Simulation summary

formula	space group	system	functional	remark	result
WTi2ReS8	P-6m2, no. 187	-	LDA	doubtful: the average over energy may be far from the value at the Fermi level itself, and can even change the other way	mean density of states in a window of roughly ±0.4 eV centred on E_F 0.388 states/eV per atom
AlB5As6	Amm2	at 0.5 GPa	LDA	doubtful	mean density of states in a window of roughly ±0.4 eV centred on E_F 0.080 states/eV per atom
ZrWSn2S8	C2/m, no. 12	[010], [001] shear strain component = +3.38%	r²SCAN	-	mean density of states in a window of roughly ±0.4 eV centred on E_F 0.357 states/eV per atom; energy difference ΔE with respect to the unstrained lattice 1.496 meV/atom; shear component of the stress tensor 0.604 GPa
Hf8Si7Ge	C2/m, no. 12	-	GGA-PBEsol	-	mean density of states in a window of roughly ±0.4 eV centred on E_F 0.452 states/eV per atom
rhombohedral Sb	-	-	PBE+D3	doubtful	mean density of states in a window of roughly ±0.4 eV centred on E_F 0.158 states/eV per atom
Mn3AlC	Pm-3m	no spin	WC	-	mean density of states in a window of roughly ±0.4 eV centred on E_F 1.525 states/eV per atom; energy relative to the FM-initialized state 124.7 meV per Mn atom
Te2SO9	Cmmm, no. 65	cell parameters taken from W2SO9	GGA-PBE	doubtful	mean density of states in a window of roughly ±0.4 eV centred on E_F 0.243 states/eV per atom
W2MoN3	R3, no. 146	+1.6% (0001) biaxial strain, out-of-plane dimension fixed	GGA-PBE	-	mean density of states in a window of roughly ±0.4 eV centred on E_F 0.689 states/eV per atom
Pt4SSe5Te2	P3m1	-	r²SCAN	-	mean density of states in a window of roughly ±0.4 eV centred on E_F 0.267 states/eV per atom
Rb4Au7Sn2	R-3m, no. 166	-	LDA	-	mean density of states in a window of roughly ±0.4 eV centred on E_F 0.260 states/eV per atom
Co3Ni5Si3Ge	Pm, no. 6	[001], [100] shear strain component = +3.38%	GGA-PBE	-	mean density of states in a window of roughly ±0.4 eV centred on E_F 0.630 states/eV per atom
HfNb2N3	C2/m, no. 12	cell parameters taken from TaNb2N3	SCAN	-	mean density of states in a window of roughly ±0.4 eV centred on E_F 0.303 states/eV per atom
W3MoSi8	P2/m, no. 10	-	GGA-PBEsol	-	mean density of states in a window of roughly ±0.4 eV centred on E_F 0.122 states/eV per atom; Voigt–Reuss–Hill shear modulus 198.3 GPa; Young's modulus E in the Hill approximation 461.9 GPa
AgBS2	Pmc2_1, no. 26	-	rev-vdW-DF2	-	mean density of states in a window of roughly ±0.4 eV centred on E_F 0.137 states/eV per atom
CSi2	P3m1, no. 156	-	GGA-PBEsol	-	mean density of states in a window of roughly ±0.4 eV centred on E_F 0.152 states/eV per atom
AuCuSn2	C2/m, no. 12	uniaxial [001] strain of -3%	SCAN	-	mean density of states in a window of roughly ±0.4 eV centred on E_F 0.324 states/eV per atom; uniaxial normal stress (compression negative) -5.368 GPa
Ti3Mo3C4Si2	P3m1, no. 156	-	GGA-PBE	-	mean density of states in a window of roughly ±0.4 eV centred on E_F 0.494 states/eV per atom
TaVN2	P-6	-	WC	doubtful	mean density of states in a window of roughly ±0.4 eV centred on E_F 0.326 states/eV per atom
Ta3CN2	Ima2, no. 46	-	GGA-PBE	-	mean density of states in a window of roughly ±0.4 eV centred on E_F 0.216 states/eV per atom
NbW2MoS8	Pmm2, no. 25	-	GFN1-xTB (tight binding)	-	mean density of states in a window of roughly ±0.4 eV centred on E_F 0.329 states/eV per atom; Voigt–Reuss–Hill shear modulus 27.06 GPa; Young's modulus E in the Hill approximation 70.17 GPa; Poisson's ratio (Hill) 0.297
W2MoReS8	P3m1, no. 156	-2.4% (0001) biaxial strain, out-of-plane dimension fixed	PBE+D3(BJ)	-	mean density of states in a window of roughly ±0.4 eV centred on E_F 0.220 states/eV per atom; energy difference ΔE with respect to the unstrained lattice 15.29 meV/atom; average of the two in-plane principal stresses (tension taken as positive) -6.334 GPa
LiAgSbNi3O8	R3m	-	PBE+U	-	mean density of states in a window of roughly ±0.4 eV centred on E_F 0.332 states/eV per atom; spin polarization near the Fermi level 89.65 %; largest atomic spin magnetic moment 1.478 μ_B
Au3Al2GaSe6	Cm, no. 8	-	revPBE	-	mean density of states in a window of roughly ±0.4 eV centred on E_F 0.321 states/eV per atom
TiWTaC3	C2/m	-	PW91	-	mean density of states in a window of roughly ±0.4 eV centred on E_F 0.356 states/eV per atom